When PbHg2MgTe3S [P1] is calculated with r2SCAN meta-GGA (remark: doubtful: the cell and its end members may not have kept one structure), the mixing energy relative to PbHg2MgTe4 and PbHg2MgS4 in the I-4 structure is -7.179 meV atom⁻¹.